Simulation summary

[PET-OMat-S (machine-learned potential)] InGa2PBi2 (I-4m2): lowest optical phonon at the zone centre (negative if imaginary) = 23.89 cm⁻¹
[PET-MAD-S 1.6 (machine-learned potential)] CaPd2Ga3 (P6/mmm): bulk modulus = 89 GPa
[PET-OMAD-S (machine-learned potential)] B4P2AsSb (Pmm2, no. 25): bulk modulus = 137 GPa
[HISS+SOC] Ga2Al3As5 (Cm): calculated band gap = 2.22 eV
[DFT-HSE06] wurtzite SiGe: volume = 21.4 Å³/atom
[HISS] Bi2SiO5 (Cmc21, no. 36), (100) plane strained biaxially by -1.5%, remaining dimensions unchanged: calculated band gap = 4.70 eV
[DFT-HSE06] Ti2InN (R3m, no. 160) (remark: without LO-TO splitting): top optical phonon = 582 cm-1
[PET-OMAD-S (machine-learned potential)] YGaH6 (R-3m), +1% biaxial strain in the (0001) plane: energy relative to the unstrained cell = 0.850 meV/atom, mean in-plane stress, positive in tension = 1.664 GPa
[PET-OMAD-S (machine-learned potential)] MgY3N (Pm-3m, no. 221), (001) plane strained biaxially by +3%, remaining dimensions unchanged (remark: without LO-TO splitting): top optical phonon = 339 cm-1
[HSE12+SOC] Cs2ZrCl6 (P-3m1, no. 164), under uniaxial strain of +1.5% in the [1-100] direction, other dimensions fixed (remark: without LO-TO splitting): top optical phonon = 322 cm-1
[DFT-HSE06] Zr2CN (P4mm): calculated band gap = 0.00 eV
[DFT-HSE06] In3GaAl2N6 (P3m1, no. 156) (remark: without LO-TO splitting): top optical phonon = 814 cm-1